Calculated properties

According to GW (G₀W₀@HSE06), the silver gold mercury oxide Ag3AuHg2O8 (#2) has a computed band gap Eg of 2.24 eV.

At the DFT-PBEsol level, the Ti-Nb-Cu compound TiNbCu8 (#83) shows a computed band gap Eg of 0.00 eV.

According to DFT-HSE06, the calcium cadmium oxide Ca2CdO3 (#164) has a computed band gap Eg of 3.87 eV.

At the DFT-HSE06 level, the Ti-Rh-Co-Ir compound Ti3RhCo4Ir4 (#10) shows a computed band gap Eg of 0.00 eV.

According to DFT-HSE06, the Nb-Ru compound Nb2Ru (#139) has a computed band gap Eg of 0.00 eV.

At the HSE06+D3(BJ) level, WMo2S6 (P-6m2) shows a computed band gap Eg of 1.44 eV.

At the HSE06+D3(BJ) level, alpha-KrF2 shows a computed band gap Eg of 5.02 eV.

At the DFT-PBEsol level, WSe3 (P4/mbm) shows a computed band gap Eg of 0.17 eV.

According to DFT-PBEsol, the Cr-Ru-Pt compound CrRu2Pt6 (#12) (remark: not the ground state) has a computed band gap Eg of 0.00 eV.

According to DSH, the cadmium niobium oxide CdNb2O6 (#12) has a computed band gap Eg of 5.92 eV.

At the DFT-PBEsol level, the Ti-Ta-Nb compound TiTa2Nb4 (#12) (on the lattice of TiTa2W4) shows a computed band gap Eg of 0.00 eV.

According to DFT-r2SCAN, the strontium gold arsenide SrAuAs (#187) (+2.4% biaxial strain in the (0001) plane) has a computed band gap Eg of 0.00 eV.